Simulation summary

deposition of solid Rh from RhH(PF$_3$)$_4$ vapor and 1/2 equiv of O$_3$ gas with release of 4 PF$_3$, 1/2 O$_2$ and 1/2 H$_2$O as gases by CCSD(T) with measured sublimation enthalpies => heat of reaction at 298 K (ΔH) -0.15 eV
reaction WOCl4(g) + 3 SiH(CH3)3(g) → W(s) + 5/2 SiCl(CH3)3(g) + 1/2 SiCl3CH3(g) + CO(g) + 3 H2(g) by ωB97M-V with measured sublimation enthalpies (remark: this method missed its lab check) => heat of reaction at 298 K (ΔH) -1.80 eV
reaction Sc(N(CH3)2)3(g) + SiH4(g) → ScSi(s) + 3 CH3NCH2(g) + 7/2 H2(g) by ωB97M(2) with measured sublimation enthalpies and rev-vdW-DF2's formation energy of the solid (remark: the same calculation in ωB97M-V missed its lab check) => heat of reaction at 298 K (ΔH) 2.11 eV
reaction Ru(PhEt)(chd)(g) + 37/2 O2(g) → Ru(s) + 14 CO2(g) + 9 H2O(g), PhEt: ethylbenzene, chd: 1,3-cyclohexadiene by ωB97M(2) with measured sublimation enthalpies (remark: the same calculation in ωB97M-V missed its lab check) => heat of reaction at 298 K (ΔH) -79.76 eV
the reaction TiCpCl3(g) + 7/2 SiH3N(CH3)2(g) → TiSi2(s) + CpH(g) + 7/2 CH3NCH2(g) + 3/2 SiCl2(g) + 13/2 H2(g) by CCSD(T) with measured sublimation enthalpies and rev-vdW-DF2's formation energy of the solid => heat of reaction at 298 K (ΔH) 7.08 eV
the reaction 3 Al(C2H5)3(g) + 2 Ni(CO)4(g) → Ni2Al3(s) + 9 C2H4(g) + 8 CO(g) + 9/2 H2(g) by ωB97M-V with measured sublimation enthalpies and rev-vdW-DF2's formation energy of the solid (remark: this method missed its lab check) => heat of reaction at 298 K (ΔH) 6.02 eV
reaction 5 Mo((CH3)3CN)2(N(CH3)2)2(g) + 3 SiHCl3(g) → Mo5Si3(s) + 15/2 CH3C(CH2)CH3(g) + 10 CH3NCH2(g) + 10 HCN(g) + 12 H2(g) + 9 HCl(g) by ωB97M(2) with measured sublimation enthalpies and rev-vdW-DF2's formation energy of the solid (remark: the same calculation in ωB97M-V missed its lab check) => heat of reaction at 298 K (ΔH) 30.88 eV
gas-to-solid reaction forming one TiSi(s) from TiCl$_4$(g) and 3 SiH$_3$N(CH$_3$)$_2$(g), with 3 CH$_3$NCH$_2$(g), 2 SiCl$_2$(g) and 6 H$_2$(g) as by-products by CCSD(T) with measured sublimation enthalpies and rev-vdW-DF2's formation energy of the solid => heat of reaction at 298 K (ΔH) 6.43 eV